MgBe$_{2}$Se$_{3}$ (Cc, No. 9), (010)-oriented surface, 11.5 Å slab by HSEsol → calculated smallest direct gap 3.722 eV
NiTi (P2$_{1}$/m, No. 11), (100)-oriented surface, 8.4 Å slab by PET-MAD-S 1.6 (machine-learned potential) (remark: doubtful: the cell isn't fully relaxed) → surface energy 2.4 J/m²
Ca$_{2}$MnO$_{3}$ (Immm, No. 71) by GGA-PBEsol → volume 13 Å³ per atom
DyTiGe, slab cut parallel to the (001) plane, ~8 Å thick, outermost Dy replaced by Er by GGA-PBEsol → density of states within about 0.2 eV of the Fermi level 3.129 states/eV per atom, spin polarisation near the Fermi level -67.20 %, largest spin moment on one atom 2.487 μB
Mg$_{3}$RhPt$_{2}$ (P-3m1, No. 164), neutral Pt-on-Mg antisite (next to 7 Pt and 1 Rh), 48-atom simulation cell by r²SCAN → mean outward shift of the defect site's first shell of neighbours 0.021 Å, largest shift of a host atom 0.036 Å
HfTe$_{5}$ (Cmcm, No. 63), Na at the Hf position, 1-in-6 replacement by rVV10 → substitution energy 2.2 eV
Ti$_{2}$ZnN (P6$_{3}$/mmc, No. 194) by SOGGA11 → density of states within about 0.4 eV of the Fermi level 0.556 states/eV per atom
Ca$_{2}$RhPd$_{3}$Ge$_{4}$ (P-4m2, No. 115) by HSE → energy of formation -0.8 eV per atom
Sc$_{5}$Co$_{2}$Ag (Fmmm, No. 69), neutral vacant Ag site, 32-atom simulation cell by TASK → density of states within about 0.4 eV of the Fermi level 0.865 states/eV per atom
ZrNb$_{3}$Al$_{2}$C$_{2}$ (P3m1, No. 156) by GGA-PBEsol → density of states within about 0.2 eV of the Fermi level 0.389 states/eV per atom, shear modulus (Hill average) 113.7 GPa, Young's modulus (Hill average) 278.5 GPa, elastic constant C11 312.5 GPa, elastic constant C12 89.90 GPa, elastic constant C13 107.0 GPa
PdAgTl$_{2}$Cl$_{6}$ (I4/m, No. 87), In at the Tl position, 1-in-6 replacement by TASK → density of states within about 0.4 eV of the Fermi level 0.233 states/eV per atom
RbNiBr$_{3}$ (P6$_{3}$/mmc, No. 194), (10-10)-oriented surface, 18.8 Å slab by WC (remark: not the ground state) → electron affinity 3.9 eV
Sr$_{3}$In$_{4}$Al$_{2}$ (C2/m, No. 12), (010)-oriented surface, 7.3 Å slab by HISS → calculated band gap 0.0 eV
La4PtSeS2 (P2/m), Te substituting for Se, 1 in 4 by PET-OMat-S (machine-learned potential) → substitution energy 1.1 eV
ordered Mg$_{0.8}$Zn$_{0.2}$Ag (P4/mmm, No. 123), (110)-oriented surface, 9.2 Å slab by HSE12 → work function 4.1 eV
B2 ZnZr, neutral vacant Zr site, 32-atom host supercell, Zr-rich regime by r²SCAN → defect formation energy 2.4 eV
BaMgPdAl (R3m, No. 160), (11-20)-oriented surface, 8.9 Å slab by r²SCAN → surface energy 0.8 J/m²
InAl$_{2}$P$_{2}$As (Cm, No. 8), (010)-oriented surface, 10.0 Å slab by LDA (remark: doubtful: it includes the strain energy of another functional's geometry) → surface energy 0.9 J/m²
ordered RbNa$_{0.5}$Li$_{0.5}$Te (P-4m2, No. 115), neutral vacant Te site, vs. pure elements, 24 atoms/cell by HSE (remark: doubtful: it includes the strain energy of another functional's geometry) → defect formation energy 4.1 eV
TiMo$_{4}$ (R-3m, No. 166), (10-11)-oriented surface, 11.0 Å slab by rev-vdW-DF2 → work function 3.9 eV
MgHf$_{2}$Zr$_{2}$N$_{5}$ (Cm, No. 8) by r²SCAN → density 9.149 g/cm³, mean distance to the nearest neighbour 2.224 Å, lattice constant a 10.10 Å, lattice constant b 4.504 Å, lattice constant c 7.144 Å, β of the conventional cell 135.0 °
Hf$_{2}$PdNiSi$_{4}$ (Pm, No. 6), neutral Ni-on-Pd antisite, vs. pure elements, 32 atoms/cell by PET-OMat-S (machine-learned potential) → defect formation energy 0.3 eV
Hf$_{6}$MnZn$_{5}$ (Immm, No. 71) by HSE12 → calculated band gap 0.0 eV
LiZnBO$_{3}$ (P-1, No. 2), Ge at the B position (site 2 of 2), 1-in-8 replacement by HSE (remark: doubtful: it includes the strain energy of another functional's geometry) → substitution energy 4.4 eV